Simulation summary

Compound; Space group; Case; Method; Remark; Result
gaseous AlMe3(PH3); -; name: trimethyl(phosphine)aluminium; binary-encounter-Bethe (BEB) theory on G0W0 levels//ωB97X-D3(BJ); not checked against measurements; "electron-impact ionisation rate coefficient for Maxwellian electrons at kT = 2 eV 5.7e-16 m³/s; electron-impact ionisation rate coefficient for Maxwellian electrons at kT = 3 eV 4.5e-15 m³/s; electron-impact ionisation rate coefficient for Maxwellian electrons at kT = 5 eV 2.9e-14 m³/s; electron-impact ionisation rate coefficient for Maxwellian electrons at kT = 10 eV 1.4e-13 m³/s"
pristine TiN(100); -; "surface Ti atom (bonded to 5 N, and to Cl and W of the adsorbate; level with the adsorbate-free surface's top heavy atom) beside reacted WCl6 (split into Cl4W (on N and Ti) and 2 × Cl (on Ti)), surface coverage 0.86 nm⁻²"; PBEsol ΔSCF on r2SCAN+rVV10 geometries; "its lab check passed, but had no case like this; its calibration, in a metal, may not carry over; other products may be lower"; Ti 2p3/2 BE (vs. E_F, one-point calibration to experiment) 454.81 eV
polar Pca2₁ phase of Hf0.5Zr0.5O2 with 3.12 cat.% Si and 3.12 cat.% Ce; -; cell and ions relaxed to zero stress, single Hf15Zr15SiCeO64 SQS cell, single-domain state, 1 along the long axis, 3 along P measured from the fluorite phase; DFT-PBEsol; not checked against measurements; "stress-form piezoelectric constant (e33) -1.29 C m⁻²; stress-form piezoelectric constant (e31) -1.41 C m⁻²; stress-form piezoelectric constant (e32) -1.54 C m⁻²; stress-form piezoelectric constant (e15) -0.15 C m⁻²; stress-form piezoelectric constant (e24) 0.78 C m⁻²"
Zn(C2H5) adsorbed on Pt(111); -; -; optB88-vdW//rev-vdW-DF2; the same calculation in rev-vdW-DF2 missed its lab check; ΔE_f (vs. Zn(s), CH4(g), H2(g)) 0.10 eV
cell of 16 MgO formula units in the NaCl structure with 4 Be substituting for Mg; -; single SQS, (111) film on NbN (in-plane lattice clamped), space group P1, a ≤ b ≤ c (pseudocubic); r2SCAN+rVV10; "not checked against measurements; the rock-salt cell is probably only metastable; the rock-salt cell is far from its ideal form; for one orientation of the dopants; the film keeps a shear from its dopants' order"; "a 4.236 Å; unit-cell edge length b 4.252 Å; lattice constant c 4.513 Å"
the reaction N2H4* → 2 NH2* on Ru(10-15) precovered with 2.2 tmm per nm²; -; 1.35 nm² cell, tmm: trimethylenemethane; rev-vdW-DF2; "this method missed its lab check on clean surfaces' barriers; the layer has a lower arrangement that the search missed; counts from the reactant's rearranged layer; the search may have missed a lower arrangement of the layer; any barrier to entering the layer is left out"; apparent activation barrier, referenced to the gas-phase reactant -1.31 eV
splitting of CH3NHCH2CH2N(CH3)CH3* into CH3N(CH3)CH2CH2NCH3* and H* on the NiAl(100) facet; -; -; non-spin-polarized r2SCAN+rVV10//rev-vdW-DF2 in VASP; "the same calculation in rev-vdW-DF2 missed its lab check; these minima needn't be the lowest"; "E_a (forward, from the last local minimum before the TS) 0.792 eV; E_TS − E(local minimum just after the TS) 1.155 eV"
amorphous In-Ga-Zn-O (In:Ga:Zn = 2:3:1); -; "Ga atom (bonded to 5 O; 3.53 Å from the defect) at an O vacancy with one H 2.9 Å away (charge -1; as H on metal; the missing O was bonded to 1 In and 2 Ga; the metals nearest to the vacant site are Ga at 1.4 Å, Ga at 1.6 Å, In at 2.2 Å, Ga at 2.8 Å and Ga at 3.5 Å)"; DFT-r2SCAN; "not checked against measurements; a learned potential made the glass; metals trap two of the electrons, and in HSE06 such forms are almost never as stable as charge +1; without the cell's charged background, about 0.2 eV higher per unit of positive charge; with the core hole its sign may differ"; "Ga 1s binding energy shift without final-state effects, relative to the Ga average in the defect-free film 0.02 eV; Ga 1s BE shift (initial state only, same atom, defective minus pristine) -0.10 eV"
interstitial H in a non-crystalline In-Hf-Zn mixed oxide (In:Hf:Zn = 3:1:2 by moles of metal); -; averaged over samples; r2SCAN + transition-state theory; "a learned potential made the glass; the activation energy is too high, to judge by measurements on In-Ga-Zn oxides"; "log₁₀(D / cm² s⁻¹) in charge state +1 at 100 °C -18.6; log₁₀(D / cm² s⁻¹) in charge state +1 at 200 °C -15.0; log₁₀(D / cm² s⁻¹) in charge state +1 at 300 °C -12.7; log₁₀(D / cm² s⁻¹) in charge state +1 at 400 °C -11.1"
second transition state in the aqueous cleavage of the Si-C bond of Si(OH)3-CH2SiH3 (a cluster model of SiC or SiCO) by water; -; "6 further explicit waters, in pure water, associative path; at this point: Si-C breaks and 2 H transfers"; ωB97M-V/SMD//B3LYP-D4; -; "Si–C(leaving group) Wiberg bond index 0.16; central Si atomic charge (IAO) 1.89 e; IAO atomic charge on the departing C atom -1.24 e"
heavily tin-doped GaN (P63mc, 6.25% of the nitrogen replaced, 2.7×10²¹ dopant atoms/cm³); -; neutral dopants arranged periodically, fixed undoped r2SCAN cell, without spin-orbit interaction; DFT-r2SCAN; not checked against measurements; "Sn contribution to the conduction band minimum 0.9 %; minority-spin CBM minus majority-spin CBM 0.020 eV"
A-type La2O3; -; vanadium atom occupying a La lattice site, charge +1, spin 1/2, about Cs symmetry, nucleus: V with 4 O at 1.77 to 1.86 Å, part of the defect and with the most spin; r2SCAN on HSE06 geometries; not checked against measurements; ⁵¹V quadrupolar coupling constant 7.07 MHz
SiCl2* → SiCl* + Cl* on a NiSi(111) slab (Ni/Si-terminated) with a preadsorbed Cl coverage of 3.5 nm⁻²; -; lateral cell area: 1.16 nm²; rev-vdW-DF2; "this method missed its lab check on clean surfaces' barriers; the saddle has no imaginary mode on a rigid slab; the surface itself rearranges"; "intrinsic activation energy of the surface step, from the adsorbed reactant 0.27 eV; reverse activation energy relative to the separately adsorbed products 0.83 eV; transition-state energy relative to that on the clean surface, both referenced to the gas phase 0.47 eV"
OH-terminated α-cristobalite SiO2(101) with 4.9 single Si-OH groups per nm²; -; "band of the O-H stretch of weakly hydrogen-bonded OH bonded to Si (the lower in wavenumber of 2 such; 3 modes per cell) at the reacting site before the step O-SiMe3* + Al2Me6 → O-Al2Me5* + SiMe4 (earlier: SiMe3(NMe2) binds at O-H and loses NMe2 as HNMe2), A_cell = 1.6 nm²"; rev-vdW-DF2; -; average length of the stretching bonds 0.981 Å
C-doped BAs (F-43m, 5.7×10²⁰ cm⁻³, 1.56% of As sites substituted); -; neutral dopants arranged periodically, fixed undoped r2SCAN cell, without spin-orbit interaction; HSE06 on r2SCAN geometries; this method missed its lab check; calculated doping-induced band gap change between the host-like band edges -0.029 eV
HfN; Fm-3m, no. 225; Bi diffusion by exchange with a vacancy, N-site substitutional–vacancy pair, vacancy also on the N site; PBEsol on r2SCAN geometries; not checked against measurements; solute–vacancy binding energy (positive = attractive) 0.39 eV